Simulation summary

According to HSE06, hexagonal CdZnSSe (space group P63mc, no. 186) has a cell volume per atom of 24 Å3/atom.
At the HSE06 level, CdCuAs (space group I41md) shows an electronic DOS in a window of about ±0.2 eV centered on the Fermi energy of 0.234 states/eV per atom.